Sr$_{3}$Mg$_{2}$(110) (P4/mmm), d$_{slab}$ = 11.8 Å
functional: r²SCAN
density of states within about 0.2 eV of the Fermi level: 1.066 states/eV per atom

Hf4C2AsS (P-6m2), (11-20) surface, 8.4 Å film
functional: r²SCAN
density of states within about 0.2 eV of the Fermi level: 0.431 states/eV per atom

Rh$_{4}$NiZn(010) (C2/m), d$_{slab}$ = 7.9 Å
functional: GGA-PBEsol
density of states within about 0.2 eV of the Fermi level: 1.679 states/eV per atom

TiTaNb (I4mm)
functional: MGGAC
density of states within about 0.2 eV of the Fermi level: 1.764 states/eV per atom
mean Fermi velocity: 3.242 10⁵ m/s

ScZrS(100) (P4/nmm), d$_{slab}$ = 3.6 Å
functional: HSE
density of states within about 0.2 eV of the Fermi level: 0.527 states/eV per atom

Ti$_{3}$IrCo$_{2}$(10$\bar{1}$0) (P$\bar{3}$m1), d$_{slab}$ = 7.3 Å
functional: GGA-PBEsol
density of states within about 0.2 eV of the Fermi level: 0.806 states/eV per atom
spin polarisation near the Fermi level: 2.72 %

1T-NbTe$_{2}$, nanosheet, 2-layer
functional: MVS
density of states within about 0.2 eV of the Fermi level: 0.604 states/eV per atom

Sc4ZrPd5 (P4/mmm), (110) surface, 9.1 Å film
functional: GGA-PBEsol
density of states within about 0.2 eV of the Fermi level: 0.726 states/eV per atom